Q: What does r2SCAN+rVV10 give for the removal of one surface atom as GaF3(g) on formerly bare GaN(10-10) after exchanging 3.0 N per nm² for F at 3 F per N (0.99 nm^2 surface supercell) (remark: not checked against measurements; an upper bound)?
A: The minimum removal energy over the sites sampled, any ligands coming from the surface is 3.97 eV.

Q: What does HSE06 + one-dimensional multiphonon theory give for Zn on Ga's site next to a vacancy of As in zinc-blende GaAs (F-43m) (net spin 1 μB at charge -1 and 0 μB at charge -2) (remark: one charge is never the lowest (negative U); one vibration describes it poorly; such values missed their lab check badly, and real capture can be far faster)?
A: The direct nonradiative multiphonon electron capture cross section at T = 300 K, initial charge state -1 is 2.4e-16 cm², the direct nonradiative multiphonon electron capture cross section at T = 150 K, initial charge state -1 is 4.4e-17 cm², the direct nonradiative multiphonon electron capture cross section at T = 450 K, initial charge state -1 is 3.8e-16 cm², the direct multiphonon rate coefficient for electron capture at T = 300 K into the defect with initial charge q = -1 is 1.1e-08 cm³/s and the thermal activation energy of σn near 300 K, electron capture at q = -1 is 0.04 eV.

Q: What does PBE0-D3(BJ)//ωB97X-D3(BJ) give for the gas-phase ion-pair formation e⁻ + Sb(NCO)3 → Sb(NCO)2⁺ + NCO⁻ + e⁻ (remark: not checked against measurements)?
A: The 0 K thermochemical threshold energy is 7.92 eV.

Task: estimate the GGA-PBEsol result for Ni substituting for Cu at the Σ5 (310)[001] symmetric tilt grain boundary in θ-CuAl2 (one solute atom per 0.91 nm²) (remark: not checked against measurements).
Answer: free-surface minus interface segregation energy per solute atom (Rice-Wang, negative = embrittling), with the most stable site on either fracture surface 0.01 eV

Q: What does LDA give for perovskite-type KTaO₃ ((111) film at 0% biaxial strain, space group Pm-3m, pseudocubic axes a ≤ b ≤ c) (remark: the same calculation in PBEsol on the r2SCAN+rVV10 structure missed its lab check)?
A: The a-axis high-frequency permittivity ε∞ is 5.48, the clamped-ion permittivity along the b axis is 5.48 and the cc component of the high-frequency dielectric tensor ε∞ is 5.48.

Q: What does HSE06 give for vanadium incorporated on the Sb sublattice in stibnite S₃Sb₂ (#62) (Wyckoff position 4c, 5-fold coordinated by S, mean distance 2.70 Å, elemental reservoirs) (remark: a hybrid suits this metal reservoir poorly; not checked against measurements)?
A: The formation energy (charge -3, Fermi level at VBM) is 1.85 eV.

Q: What does r²SCAN give for the Ti-Cl pair (Ti on Mo's site and Cl on Mo's site) in Mo (#229) (supercell size: 108 sites)?
A: The pair separation r(Ti–Cl) for the most stable structure identified is 2.60 angstrom.

Task: estimate the HSE06 on r2SCAN geometries result for an H atom (of a hydroxyl; nearest O at 0.967 and 2.15 Å; its O has Ga at 1.91 Å (which has 4 O), Ga at 2.12 Å (5 O)) at interstitial H (charge -1; as a hydroxyl; nearest metals Ga at 2.6 Å, Ga at 2.7 Å, In at 2.9 Å, Ga at 3.0 Å and Ga at 3.4 Å) in amorphous-phase InGaZnO₄ (remark: such values missed their lab check, which had only other elements; a learned potential made the glass; metals trap two of the electrons, and in HSE06 such forms are almost never as stable as charge +1; includes a lasting rearrangement of the glass).
Answer: ²H quadrupole coupling C_Q (eQV_zz/h) 0.294 MHz and electric field gradient asymmetry parameter 0.05

Task: estimate the r²SCAN result for the (10-10) facet of B₂Hf (#191) (AlB₂ structure type, stepped 16.3 Å slab, surface cell 4.69 Å × 4.69 Å, γ = 96°, on one slab face, the B site 1.69 Å beneath the outermost atom) (remark: r2SCAN probably overstates the clean faces' magnetism).
Answer: Bader charge -1.20 e and minimum B-B distance 1.805 angstrom

Task: estimate the result of a mean-field microkinetic model on optB88-vdW//rev-vdW-DF2 (worse than guessing on published processes) for thermal ALD of Ir on Ir(100) from Ir(CH2CHCHCH2)Cp, then O2 (doses: 10 Pa for 2 s then 100 Pa for 10 s, with 5 s purges) (remark: this model missed its lab check; depends on steps whose barriers are unknown; the model has no sink for the precursor's carbon, so any that stays limits growth; no growth of Ir; that may be false, as this functional puts deposition too far uphill; the outcome rests on a by-product's vapour pressure, which is very unsure).
Answer: net Ir growth per cycle at 400 °C -0.14 atoms/nm²

Q: What does HSE06 on r2SCAN geometries give for an O atom (bonded to 3 In; 3.00 Å from the defect) at an O vacancy with one H 3.6 Å away (charge -1; as H on metal; the missing O was bonded to 2 In and 1 Zn; the metals nearest to the vacant site are In at 1.6 Å, In at 2.1 Å, In at 2.2 Å, Zn at 2.6 Å and Zn at 3.1 Å) in amorphous multicomponent oxide with In, Ga and Zn cations in a mole ratio of 3:1:1 (remark: such values missed their lab check; a learned potential made the glass; it may ionize in a larger cell; metals trap two of the electrons, and in HSE06 such forms are almost never as stable as charge +1)?
A: The oxygen-17 quadrupolar coupling C_Q is -3.83 MHz.

Task: estimate the r2SCAN+rVV10 result for a freestanding Hf₀.₅Zr₀.₅O₂ membrane with (011) faces and 8 cation layers, derived from the monoclinic P21/c polymorph (alternating planes of hafnium and zirconium, oxygen atoms added as peroxide, 1 on each face per 38 Å² cell) (remark: not checked against measurements).
Answer: surface energy per unit area (mean of both faces, relative to the crystal and free O2 at 0 K) 1.9 J m-2, energy above the monoclinic bulk (space group P21/c), with O₂ referenced to the free molecule at 0 K 558.7 meV per cation, ΔE per O added as peroxide (from bare film + O₂, ΔE < 0 favourable) 0.039 eV, absolute value of the vacuum-level discontinuity across the film 0.14 eV and shift in bulk-based ionization potential from the bare-slab value (averaged over both surfaces) 1.24 eV

Q: What does PBE0-D3(BJ) on r2SCAN+rVV10 geometries give for the reaction Si-O + NH3 → Si-NH2 + H-O of one molecule with one Si-O bond in vitreous CaMgSi₂O₆ (for one 1.7 Å Si–O bond chosen for its low-energy transition state, attacked Si coordinated by 5 O, leaving O by 2 Si, Si–O–Si angle 126°) (remark: not checked against measurements; a learned potential made the glass; other bonds change too; the search is unsure in glasses with a metal)?
A: The energy of the pre-reaction complex relative to the gas-phase molecule and the bare glass is 0.41 eV.

Q: What does LAK on r2SCAN geometries give for an H atom (neighbours In at 1.89 Å (which has 4 O), In at 1.90 Å (4 O); nearest O at 2.74 and 2.79 Å) at an O vacancy holding one H (charge -1; as H on metal; the missing O was bonded to 3 In; nearest metals In at 1.8 Å, In at 2.3 Å, In at 2.5 Å, Zn at 2.9 Å and Ga at 3.0 Å) in amorphous multicomponent oxide with In, Ga and Zn cations in a mole ratio of 2:3:1 (remark: such values missed their lab check, which had only other elements; a learned potential made the glass; metals trap two of the electrons, and in HSE06 such forms are almost never as stable as charge +1)?
A: The ²H quadrupole coupling C_Q (eQV_zz/h) is 0.054 MHz and the electric field gradient asymmetry parameter is 0.43.

Q: What does optB88-vdW on rev-vdW-DF2 geometries give for an ordered monolayer of the carboxylic acid C12H24O3 (R-COOH → RCOO* + H*, R = 11-hydroxyundecyl, H* on a surface anion) on clean (101) facet of anatase-phase TiO₂ (packing density 2.58 molecules/nm², 1 per supercell) (remark: this kind of calculation missed its lab check; such changes were mostly too negative)?
A: The ΔΦ (vacuum level shift, no band bending) is -1.26 eV.

Task: estimate the LAK on r2SCAN geometries result for an O atom (bonded to 3 Ga; 3.56 Å from the defect) at an O vacancy holding one H (charge +1; as H on metal; the missing O was bonded to 3 Ga; nearest metals Ga at 1.9 Å, Ga at 2.0 Å, Ga at 2.3 Å, Ga at 3.4 Å and Ga at 3.4 Å) in a-GaZnO (Ga:Zn = 5:1) (remark: such values missed their lab check; a learned potential made the glass).
Answer: oxygen-17 quadrupolar coupling C_Q 2.91 MHz

Task: estimate the r2SCAN on r2SCAN+rVV10 geometries result for intact adsorbed ClF3 on SiO₂(101) (α-cristobalite, OSiMe3: 2.4 nm⁻², OH: 2.4 nm⁻²) (adsorbed at an areal density of 0.61/nm²) (remark: one of several forms of this termination; at best metastable, as a reacted form is lower).
Answer: adsorption-induced vacuum level shift ΔE_vac (relative to the surface without adsorbate) 0.18 eV

Task: estimate the r²SCAN result for diffusion of interstitial Ca in zircon-type O₄SiZr (path: the lowest for long-range travel along one line, charge +2) (remark: not checked against measurements).
Answer: migration energy 0.07 eV, migration volume ΔVm = ∂Em/∂P -0.5 Å3, ∂Em/∂ε_biax in the (001) plane, tensile strain positive -5 meV/% and strain sensitivity of the diffusion (migration) barrier, ∂Em/∂ε, uniaxial stress along [100], tension positive -2 meV/%

Q: What does r2SCAN+rVV10 with HSE06 band edges give for interstitial Cr in alpha-GeSe (#62) (remark: a lower state may be missing; less sure for a partly filled d or f shell; a charge may not be stable)?
A: The ε(+2/+3) − Ev is 0.04 eV, the Ec − ε(+2/+3) is 1.31 eV, the ε(0/+1) − Ev is 0.92 eV, the donor ionization energy (0/+1) is 0.44 eV, the acceptor ionization energy (−1/0) is 1.06 eV and the Ec − ε(−1/0) is 0.30 eV.

Q: What does r2SCAN with HSE06 band edges give for interstitial Mo in ordered Mg₀.₅Zn₀.₅O (#26) (alloy with an ordered atomic arrangement) (remark: a lower state may be missing; the guest may have taken a host atom's site; less sure for a partly filled d or f shell; an unsure finite-size correction; a charge may not be stable; the host's gap may be too narrow)?
A: The ε(+3/+4) − Ev is 1.87 eV and the Ec − ε(+3/+4) is 2.00 eV.

Task: estimate the transition-state theory on HSE06-D3(BJ)//r2SCAN+rVV10 result for the reaction O-H* + AlMe3 → O-AlMe2* + CH4 (first ligand exchange) on Si0.5Ge0.5(100), with OH on each dimer's Si and H on its Ge, on alternate sides of the row (1.22 nm² cell) (remark: r2SCAN+rVV10 missed its lab check on barriers; one random arrangement of the alloy).
Answer: log10[k(100 °C)/s⁻¹], starting from the adsorbed state 6.2, log10[k(200 °C)/s⁻¹], starting from the adsorbed state 7.7, log10[k(300 °C)/s⁻¹], starting from the adsorbed state 8.7 and log10[k(400 °C)/s⁻¹], starting from the adsorbed state 9.4

Task: estimate the optB88-vdW//rev-vdW-DF2 result for the reaction SiCl2F* → SiClF* + Cl* on Si-terminated Mo5Si3(110) (remark: the same calculation in rev-vdW-DF2 missed its lab check).
Answer: activation barrier relative to the adsorbed reactant 0.33 eV

Task: estimate the PBEsol ΔSCF on r2SCAN+rVV10 geometries result for a C atom (bonded to H and 2 C, and to Ta of the surface; C-C 1.49 Å, C-surface Ta 2.29 Å; one of 2 alike) of intact adsorbed benzene on clean, distorted cubic TaN(100) surface (adsorbed at an areal density of 0.65/nm²) (remark: its lab check passed, but had no case like this; the thin slab distorts; the surface is metastable, as it has a lower form; the slab is probably too thin, so it may be 0.4 eV off).
Answer: C 1s core-level binding energy (CLBE, Fermi-level reference, aligned to one measured peak) 284.23 eV

Task: estimate the GGA-PBEsol result for C diffusion along the coincidence interface of Rh(111) with bcc Ta(110) (near-coincidence match 6:5, rotated through 19.5°, Ta layer strained in plane by -0.4% and -2.4%) (remark: the same calculation in r2SCAN missed its lab check; an idealized interface; the defect probably lies lower away from the interface).
Answer: relative energy of interstitial C, referenced to the most stable C state there 0.00 eV